First-principles data

r2SCAN gives the recoil ejection of HfBr3 from the surface of HBr-modified a-HfO2 (7.5 HBr per nm² added to the bare surface) (outward normal recoil of the whole HfBr3 group, 2 Hf-Br and 1 Hf-O bonds to the surface, Hf 1.29 Å below the highest atom, 1.19 nm² cell at 0 K) (remark: a learned potential made the glass) a mean hafnium-bromine bond length to the surface before the kick of 2.88 Å, a Hf–O distance (bond to the surface, before recoil) of 2.08 Å, a mean hafnium-bromine bond length within the group before the kick of 2.50 Å, a net charge of the group from Bader analysis before the impulse of 0.58 e, a Bader charge on the kicked Hf atom before the kick of 2.28 e and an average Bader charge on the bonded Br neighbours prior to recoil of -0.66 e.